DFT results

We ran HSE06 on MgHg₃S₄ (P4̄3m) and found that its lattice constant a is 5.861 Å, its density is 6.221 g/cm³, its mean distance to the nearest neighbour is 2.500 Å and its mean distance from Mg to its 4 nearest neighbours is 2.462 Å.